First-principles data

compound & space group & system & functional & remark & result \\
\hline
AuGaTe$_{2}$ & No. 72 & - & PET-OMAD-S+D3(BJ) (machine-learned potential) & doubtful: it relaxed to a cell whose proportions differ from the given one's by over 8%; without LO-TO splitting & ω$_{max}$(Γ) 232 cm^-1 \\
LaYRu$_{4}$ & No. 216 & - & PBEsol & - & lattice parameter along the a axis 7.534 angstrom \\
TaFe4Zn & F-43m & Mo substituting for Ta, 1 in 4 & r2SCAN & doubtful & substitutional energy 0.86 eV \\
Cs2TaBr6 & P-3m1 & - & PBEsol & - & ΔE$_{f}$ -1.48 eV/atom \\
WAlC$_{2}$ & No. 156 & C-site N (next to 1 Al and 3 W), 1-in-18 replacement & PBEsol & - & density of states N(E) averaged over approximately E$_{F}$ ± 0.4 eV 0.363 states/eV per atom \\
In2GaP3 & P-4m2 & - & HISS+SOC & - & computed E$_{g}$ 1.93 eV \\
(110)-oriented RuCuGa$_{2}$ surface & No. 123 & 4.4-Å-thick slab & r2SCAN & - & work function 4.68 eV \\
BeCdHg$_{2}$Te$_{4}$ & No. 82 & - & PBEsol & - & computed E$_{g}$ 0.43 eV \\
TaS$_{2}$ & No. 12 & - & rVV10 & - & density of states N(E) averaged over approximately E$_{F}$ ± 0.4 eV 0.488 states/eV per atom \\
Cs2AgAuCl6 & I4/mmm & (100) surface, 7.2 Å film & HISS+SOC & - & E$_{vac}$ − E$_{CBM}$ 4.56 eV \\
SiO2 & C2/m & C substituting for O (site 8 of 8), 1 in 24 & r2SCAN & - & total spin magnetic moment of the cell 2 μB; largest on-site spin moment 1.032 μB \\
(100)-oriented ordered In$_{0.2}$Al$_{0.8}$N surface & No. 82 & 14.2-Å-thick slab & PET-OMat-S (machine-learned potential) & - & surface energy per unit area 3.22 J m⁻² \\
ScCr$_{2}$Te$_{4}$ & No. 12 & - & r2SCAN & doubtful: it includes the strain energy of another functional's geometry & ΔE$_{f}$ -0.76 eV/atom \\
MnSn$_{2}$ & No. 140 & Sn-site Y, 1-in-16 replacement & PET-OMat-S (machine-learned potential) & - & substitutional energy -0.58 eV \\
SrCuGe$_{3}$ & No. 42 & - & r2SCAN & - & B$_{0}$ 71 GPa \\
PdCo$_{2}$Ta$_{4}$Se$_{12}$ & - & neutral antisite Ta on the Co sublattice in a sheet, 38 atoms/cell & PBEsol & - & vertical distance between the top and bottom atoms 5.649 angstrom; mean outward displacement of first-shell atoms from the defect site 0.184 angstrom; maximum host-atom displacement 0.554 angstrom \\
TiTa6W5 & Immm & (001) surface, 6.8 Å film & HISS & - & density of states N(E) averaged over approximately E$_{F}$ ± 0.2 eV 0.736 states/eV per atom \\
Fe$_{3}$Co$_{8}$NiPd & No. 8 & - & SevenNet-0 (machine-learned potential) & - & cell volume per atom 11.3 Å^3/atom \\
MnBi$_{2}$Te$_{4}$ & No. 2 & neutral Bi-site vacancy (7-fold site), 28-atom simulation cell, with respect to the elemental phases & MACE-MPA-0 (machine-learned potential) & not the ground state & formation enthalpy 0.71 eV \\
CaB$_{2}$S$_{4}$ & No. 9 & neutral S-site vacancy (site 4 of 4), 42 atoms/cell & DD-RSH-CAM & - & computed largest energy gap near the Fermi level 3.947 eV; computed energy gap between occupied and unoccupied states 3.947 eV \\
orthorhombic Zn3SSeTe (1 0 0) & Imm2 & 10.1 Å thin film & PET-OMat-S (machine-learned potential) & - & surface energy per unit area 0.26 J m⁻² \\
Sr4Cu4Sc3AlN4 & I4mm & - & PBEsol & - & B$_{0}$ 69 GPa \\
RuWO$_{5}$ & No. 38 & - & HSE06 & - & density of states N(E) averaged over approximately E$_{F}$ ± 0.2 eV 0.166 states/eV per atom \\
Ta$_{3}$Ga$_{2}$N & No. 213 & - & r2SCAN & - & density of states N(E) averaged over approximately E$_{F}$ ± 0.4 eV 0.379 states/eV per atom \\
La$_{8}$AsP$_{3}$Te$_{4}$ & No. 166 & neutral P self-interstitial, 32 atoms/cell & PBEsol & - & density of states N(E) averaged over approximately E$_{F}$ ± 0.4 eV 0.401 states/eV per atom \\
ordered PtS$_{0.8}$Se$_{0.6}$Te$_{0.6}$ & No. 156 & neutral Te-site vacancy (site 2 of 3), 45 atoms/cell & rVV10 & doubtful: the average over energy may be far from the value at the Fermi level itself, and can even change the other way & density of states N(E) averaged over approximately E$_{F}$ ± 0.4 eV 0.361 states/eV per atom \\
Li3AlGa2O6 & Cm & neutral O vacancy (site 2 of 4), 36-atom cell & GW (G0W0 from HSE06) & - & computed largest energy gap near the Fermi level 4.106 eV; computed energy gap between occupied and unoccupied states 4.106 eV \\
(010)-oriented Ag$_{2}$CdSiS$_{3}$Te surface & No. 8 & 15.7-Å-thick slab & TM & - & valence band maximum below the vacuum level 5.69 eV \\
(101)-oriented Hf$_{4}$FeSi surface & No. 124 & 8.2-Å-thick slab & HSE06 & doubtful: it includes the strain energy of another functional's geometry & surface energy per unit area 2.04 J m⁻² \\
(100)-oriented CuZn$_{2}$Al surface & No. 139 & 5.6-Å-thick slab & r2SCAN & - & surface energy per unit area 1.19 J m⁻² \\
AuCu8 & I4/mmm & (100) surface, 11.6 Å film & HSE06 & - & computed E$_{g}$ 0.00 eV \\
CaAuBiSe$_{3}$ & No. 11 & - & PBEsol & - & cell volume per atom 24.6 Å^3/atom \\